formula & system & functional & remark & result \\
\hline
near-interfacial nitrogen vacancy in the HfO2/GaN(0001) system & 4.1 Å into the GaN from interface 1, the Ga face, (0001), of GaN against HfO2, total charge +2, reaction: H in the N vacancy → the vacancy + H on a nearby anion & HSE06 + transition-state theory with a kT/h prefactor & one path at one site in one model; not checked against measurements & log10(k_f/s⁻¹) with zero-point energy correction at 125 °C -16.8; log10(k_f/s⁻¹) with zero-point energy correction at 400 °C -4.4; base-10 logarithm of the reverse rate constant (s⁻¹) including zero-point energy at 125 °C -1.5; base-10 logarithm of the reverse rate constant (s⁻¹) including zero-point energy at 400 °C 4.6 \\
an O vacancy near the interface of orthorhombic HfO2(100) on amorphous SiO2 & 1.9 Å into the amorphous SiO2 from interface 1, total charge +1, reaction: Si-H-Si → Si-Si + H on a nearby anion & HSE06 + transition-state theory with a kT/h prefactor & one path at one site in one model; not checked against measurements & log10(k_f/s⁻¹) with zero-point energy correction at 125 °C -6.5; log10(k_f/s⁻¹) with zero-point energy correction at 400 °C 1.7; base-10 logarithm of the reverse rate constant (s⁻¹) including zero-point energy at 125 °C -30.0; base-10 logarithm of the reverse rate constant (s⁻¹) including zero-point energy at 400 °C -12.3 \\
regular Si–Si bond near the Si(001)/Si4O5N2 interface & 1.0 Å into the Si from interface 1, total charge 0, reaction: Si-Si + H2S → Si-SH + H-Si & r2SCAN+rVV10 + transition-state theory with a kT/h prefactor & one path at one site in one model; not checked against measurements & log10(k_f/s⁻¹) with zero-point energy correction at 125 °C -6.2; log10(k_f/s⁻¹) with zero-point energy correction at 400 °C 1.9; base-10 logarithm of the reverse rate constant (s⁻¹) including zero-point energy at 125 °C 1.6; base-10 logarithm of the reverse rate constant (s⁻¹) including zero-point energy at 400 °C 6.5 \\
normal Si-Si bond near the interface between SiO2 and Si0.75Ge0.25(001) strained to the Si lattice constant & 1.6 Å into the Si0.75Ge0.25 from interface 1, total charge 0, reaction: Si-Si + H2S → Si-SH + H-Si & RPBE + transition-state theory with a kT/h prefactor & one path at one site in one model; an end point may not be fully relaxed; more than one step, with one saddle converged; the reactants have a lower arrangement; not checked against measurements & log10(k_f/s⁻¹) with zero-point energy correction at 125 °C -12.0; log10(k_f/s⁻¹) with zero-point energy correction at 400 °C -1.6 \\
an O vacancy near the interface of SiO2 on the polar faces of 4H-SiC & 1.2 Å into the amorphous SiO2 from interface 2, the C face, (000-1), of 4H-SiC against SiO2, total charge 0, reaction: among the atoms of Si-Si + H2, a step that breaks H-H and forms Si-H and Si-H & RPBE + transition-state theory with a kT/h prefactor & one path at one site in one model; a more direct path may be much lower; not checked against measurements & log10(k_f/s⁻¹) with zero-point energy correction at 125 °C -1.9; log10(k_f/s⁻¹) with zero-point energy correction at 400 °C 4.4; base-10 logarithm of the reverse rate constant (s⁻¹) including zero-point energy at 125 °C -17.9; base-10 logarithm of the reverse rate constant (s⁻¹) including zero-point energy at 400 °C -5.1 \\
SiO2 on (001)-oriented Si (structure model 3) & Si dangling bond (backed by three Si, a centre of the Pb family) near the interface, 0.9 Å into the Si from interface 1, total charge 0, reaction: Si-H + H′2 → Si-H′ + HH′ & r2SCAN + transition-state theory with a kT/h prefactor & one path at one site in one model; the same calculation in HSE06 missed its lab check & log10(k_f/s⁻¹) with zero-point energy correction at 125 °C -19.1; log10(k_f/s⁻¹) with zero-point energy correction at 400 °C -5.8; base-10 logarithm of the reverse rate constant (s⁻¹) including zero-point energy at 125 °C -17.3; base-10 logarithm of the reverse rate constant (s⁻¹) including zero-point energy at 400 °C -4.7 \\
•N≡Si2Al center near the Si3N4 interface with polar Al0.25Ga0.75N surfaces & 1.2 Å into the amorphous Si3N4 from interface 1, the metal face, (0001), of Al0.25Ga0.75N against Si3N4, total charge 0, reaction: N-H → bare N + H on a nearby anion & r2SCAN + transition-state theory with a kT/h prefactor & one path at one site in one model; not checked against measurements & log10(k_f/s⁻¹) with zero-point energy correction at 125 °C 6.0; log10(k_f/s⁻¹) with zero-point energy correction at 400 °C 9.0; base-10 logarithm of the reverse rate constant (s⁻¹) including zero-point energy at 125 °C 5.3; base-10 logarithm of the reverse rate constant (s⁻¹) including zero-point energy at 400 °C 8.6 \\
near-interface Ge DB (three O back bonds) in nitrided GeO2 on Ge(001) & 5.1 Å into the amorphous GeO2 from interface 1, total charge 0, reaction: Ge• + HF → Ge-F + H & HSE06 + transition-state theory with a kT/h prefactor & one path at one site in one model; the released atom ends up bonded, not free; an end point may not be fully relaxed; more than one step, with one saddle converged; not checked against measurements & log10(k_f/s⁻¹) with zero-point energy correction at 125 °C -6.6; log10(k_f/s⁻¹) with zero-point energy correction at 400 °C 1.6 \\
near-interface O vacancy in a-Al2O3/β-Ga2O3(-201) & 5.0 Å into the amorphous Al2O3 from interface 1, total charge +2, reaction: H in the O vacancy + H on a nearby anion → the vacancy + H2 & HSE06 + transition-state theory with a kT/h prefactor & one path at one site in one model; not checked against measurements & log10(k_f/s⁻¹) with zero-point energy correction at 125 °C 10.0; log10(k_f/s⁻¹) with zero-point energy correction at 400 °C 11.4; base-10 logarithm of the reverse rate constant (s⁻¹) including zero-point energy at 125 °C -3.2; base-10 logarithm of the reverse rate constant (s⁻¹) including zero-point energy at 400 °C 3.6 \\
an O vacancy near the interface of Al2O3 on GaN(0001) & 1.1 Å into the amorphous Al2O3 from interface 2, the N face, (000-1), of GaN against Al2O3, total charge +2, reaction: among the atoms of H in the O vacancy + H on a nearby anion, a step that breaks N-H, Al-H, Al-O, Al-H and Al-O and forms N-Al, Al-H, Al-H and O-H & HISS + transition-state theory with a kT/h prefactor & one path at one site in one model; a more direct path may be much lower; not checked against measurements & log10(k_f/s⁻¹) with zero-point energy correction at 125 °C -4.6; log10(k_f/s⁻¹) with zero-point energy correction at 400 °C 2.8; base-10 logarithm of the reverse rate constant (s⁻¹) including zero-point energy at 125 °C -6.1; base-10 logarithm of the reverse rate constant (s⁻¹) including zero-point energy at 400 °C 1.9 \\
near-interface O vacancy in a-SiO2/β-Ga2O3(-201) & 1.7 Å into the β-Ga2O3 from interface 1, total charge +1, reaction: H in the O vacancy → the vacancy + H on a nearby anion & HISS + transition-state theory with a kT/h prefactor & one path at one site in one model; an end point may not be fully relaxed; not checked against measurements & log10(k_f/s⁻¹) with zero-point energy correction at 125 °C -8.7; log10(k_f/s⁻¹) with zero-point energy correction at 400 °C 0.4; base-10 logarithm of the reverse rate constant (s⁻¹) including zero-point energy at 125 °C -6.0; base-10 logarithm of the reverse rate constant (s⁻¹) including zero-point energy at 400 °C 1.9 \\
a Si dangling bond (backed by two Si and one O) near the interface of Al2O3 on Si(001) & 0.6 Å into the Si from interface 2, the lower (001) face of Si against Al2O3, total charge 0, reaction: Si-H + HF → Si-F + H2 & r2SCAN + transition-state theory with a kT/h prefactor & one path at one site in one model; r2SCAN's zero-point terms may not suit the hybrids; not checked against measurements & log10(k_f/s⁻¹) with zero-point energy correction at 125 °C 7.3; log10(k_f/s⁻¹) with zero-point energy correction at 400 °C 9.8; base-10 logarithm of the reverse rate constant (s⁻¹) including zero-point energy at 125 °C -9.1; base-10 logarithm of the reverse rate constant (s⁻¹) including zero-point energy at 400 °C 0.1 \\
•N≡Al2Ga center near the SiO2 interface with polar Al0.25Ga0.75N surfaces & 0.8 Å into the Al0.25Ga0.75N from interface 2, the N face, (000-1), of Al0.25Ga0.75N against SiO2, total charge 0, reaction: N-H → bare N + H on a nearby anion & r2SCAN + transition-state theory with a kT/h prefactor & one path at one site in one model; not checked against measurements & log10(k_f/s⁻¹) with zero-point energy correction at 125 °C -0.5; log10(k_f/s⁻¹) with zero-point energy correction at 400 °C 5.2 \\
an As dangling bond (backed by two Ga and one In) near the interface of Al2O3 on In0.5Ga0.5As(110) & 1.0 Å into the In0.5Ga0.5As from interface 1, the upper (110) face of In0.5Ga0.5As against Al2O3, total charge 0, reaction: among the atoms of As• + HCl, a step that breaks As-Ga, Al-O, Al-O, Al-O, Al-Cl and O-H and forms As-Cl, Ga-O, Al-O, Al-H, O-Al, Al-O and Al-H & LC-ωPBE + transition-state theory with a kT/h prefactor & one path at one site in one model; a more direct path may be much lower; may include a change elsewhere in the stack; the reactants have a lower arrangement; not checked against measurements & log10(k_f/s⁻¹) with zero-point energy correction at 125 °C -26.8; log10(k_f/s⁻¹) with zero-point energy correction at 400 °C -10.4 \\
near-interface C dangling bond with three Si back-bonds at Al2O3/4H-SiC(0001) & 0.9 Å into the 4H-SiC from interface 2, the C face, (000-1), of 4H-SiC against Al2O3, total charge 0, reaction: C-H → bare C + H in a nearby bond & HSE06 + transition-state theory with a kT/h prefactor & one path at one site in one model; may include a change elsewhere in the stack; this method missed its lab check & log10(k_f/s⁻¹) with zero-point energy correction at 125 °C -25.0; log10(k_f/s⁻¹) with zero-point energy correction at 400 °C -9.3; base-10 logarithm of the reverse rate constant (s⁻¹) including zero-point energy at 125 °C 4.7; base-10 logarithm of the reverse rate constant (s⁻¹) including zero-point energy at 400 °C 8.3 \\
native N atom near the interface of Si3N4 on Si(001) & 2.0 Å into the amorphous Si3N4 from interface 2, total charge +1, reaction: H in a bond of the channel → H on the interface's N & r2SCAN + transition-state theory with a kT/h prefactor & one path at one site in one model; not checked against measurements & log10(k_f/s⁻¹) with zero-point energy correction at 125 °C -12.0; log10(k_f/s⁻¹) with zero-point energy correction at 400 °C -1.6; base-10 logarithm of the reverse rate constant (s⁻¹) including zero-point energy at 125 °C -6.8; base-10 logarithm of the reverse rate constant (s⁻¹) including zero-point energy at 400 °C 1.5 \\
a Ge dangling bond (backed by two Ge and one Si) near the interface of SiO2 on relaxed Si0.25Ge0.75(001) & 0.5 Å into the Si0.25Ge0.75 from interface 2, total charge 0, reaction: Ge• + HF → Ge-F + H & r2SCAN+rVV10 + transition-state theory with a kT/h prefactor & one path at one site in one model; a route with other bond changes is lower; not checked against measurements & log10(k_f/s⁻¹) with zero-point energy correction at 125 °C -6.8; log10(k_f/s⁻¹) with zero-point energy correction at 400 °C 1.5; base-10 logarithm of the reverse rate constant (s⁻¹) including zero-point energy at 125 °C 7.8; base-10 logarithm of the reverse rate constant (s⁻¹) including zero-point energy at 400 °C 10.1 \\
an O vacancy near the interface of SiO2 on the polar faces of GaN & 2.8 Å into the amorphous SiO2 from interface 2, the N face, (000-1), of GaN against SiO2, total charge 0, reaction: Si-Si + H2 → Si-H + H-Si & RPBE + transition-state theory with a kT/h prefactor & one path at one site in one model; not checked against measurements & log10(k_f/s⁻¹) with zero-point energy correction at 125 °C -6.0; log10(k_f/s⁻¹) with zero-point energy correction at 400 °C 1.9; base-10 logarithm of the reverse rate constant (s⁻¹) including zero-point energy at 125 °C -14.6; base-10 logarithm of the reverse rate constant (s⁻¹) including zero-point energy at 400 °C -3.1 \\
missing O atom near the interface of amorphous La2O3 with amorphous SiO2 & 5.9 Å into the amorphous SiO2 from interface 1, total charge +1, reaction: Si-H-Si → Si-Si + H on a nearby anion & HISS + transition-state theory with a kT/h prefactor & one path at one site in one model; not checked against measurements & log10(k_f/s⁻¹) with zero-point energy correction at 125 °C -18.8; log10(k_f/s⁻¹) with zero-point energy correction at 400 °C -5.6 \\
regular Si–O bond near the interface between amorphous SiO2 and amorphous Y2O3 on top of it & 0.7 Å into the amorphous SiO2 from interface 1, total charge 0, reaction: Si-O + H2 → Si-H + H-O & HSE06 + transition-state theory with a kT/h prefactor & one path at one site in one model; may include a change elsewhere in the stack; not checked against measurements & log10(k_f/s⁻¹) with zero-point energy correction at 125 °C -4.4; log10(k_f/s⁻¹) with zero-point energy correction at 400 °C 2.9; base-10 logarithm of the reverse rate constant (s⁻¹) including zero-point energy at 125 °C -4.5; base-10 logarithm of the reverse rate constant (s⁻¹) including zero-point energy at 400 °C 2.8 \\
near-interfacial O vacancy in the Al2O3/GaAs(001) heterostructure (As-terminated substrate) & 2.2 Å into the amorphous Al2O3 from interface 1, the upper As-terminated (001) face of GaAs against Al2O3, total charge +1, reaction: H in the O vacancy → the vacancy + H on a nearby anion & r2SCAN + transition-state theory with a kT/h prefactor & one path at one site in one model; more than one step, with one saddle converged; not checked against measurements & log10(k_f/s⁻¹) with zero-point energy correction at 125 °C -11.6; log10(k_f/s⁻¹) with zero-point energy correction at 400 °C -1.3; base-10 logarithm of the reverse rate constant (s⁻¹) including zero-point energy at 125 °C 10.5; base-10 logarithm of the reverse rate constant (s⁻¹) including zero-point energy at 400 °C 11.7 \\
near-interfacial oxygen vacancy in the Al2O3/Al0.25Ga0.75N(0001) system & 1.1 Å into the amorphous Al2O3 from interface 1, the Ga face, (0001), of Al0.25Ga0.75N against Al2O3, total charge 0, reaction: the O vacancy + H2 → 2 H on its cations & HISS + transition-state theory with a kT/h prefactor & one path at one site in one model; not checked against measurements & log10(k_f/s⁻¹) with zero-point energy correction at 125 °C 10.8; log10(k_f/s⁻¹) with zero-point energy correction at 400 °C 11.9; base-10 logarithm of the reverse rate constant (s⁻¹) including zero-point energy at 125 °C -16.9; base-10 logarithm of the reverse rate constant (s⁻¹) including zero-point energy at 400 °C -4.5 \\
normal Hf–O bond near the HfO2/InAs interface on the In-terminated (001) face & 3.2 Å into the amorphous HfO2 from interface 1, the upper cation-terminated (001) face of InAs against HfO2, total charge 0, reaction: among the atoms of Hf-O + H2, a step that breaks In-O, In-O, O-Hf, O-Hf, Hf-O and H-H and forms In-O, In-H, O-Hf, O-H, O-Hf, Hf-O and Hf-O & HSE06 + transition-state theory with a kT/h prefactor & one path at one site in one model; a more direct path may be much lower; not checked against measurements & log10(k_f/s⁻¹) with zero-point energy correction at 125 °C 2.9; log10(k_f/s⁻¹) with zero-point energy correction at 400 °C 7.2; base-10 logarithm of the reverse rate constant (s⁻¹) including zero-point energy at 125 °C 7.5; base-10 logarithm of the reverse rate constant (s⁻¹) including zero-point energy at 400 °C 9.9 \\
SiO2 on biaxially strained Si0.5Ge0.5(001) (in-plane lattice constant of Si) & Si dangling bond (backed by two Si and one Ge, a model of the Pb1 centre) near the interface, 1.0 Å into the Si0.5Ge0.5 from interface 1, total charge 0, reaction: Si-H → H in one of that atom's back bonds & HSE06 + transition-state theory with a kT/h prefactor & one path at one site in one model; this method missed its lab check & log10(k_f/s⁻¹) with zero-point energy correction at 125 °C -11.2; log10(k_f/s⁻¹) with zero-point energy correction at 400 °C -1.1 \\
an O vacancy near the interface of HfO2/SiO2 on Si0.75Ge0.25(001) strained to Si & 0.7 Å into the amorphous SiO2 from interface 1, the upper (001) face of Si0.75Ge0.25 against SiO2, total charge 0, reaction: Si-Si + HF → Si-F + H-Si & r2SCAN+rVV10 + transition-state theory with a kT/h prefactor & one path at one site in one model; not checked against measurements & log10(k_f/s⁻¹) with zero-point energy correction at 125 °C 1.3; log10(k_f/s⁻¹) with zero-point energy correction at 400 °C 6.3 \\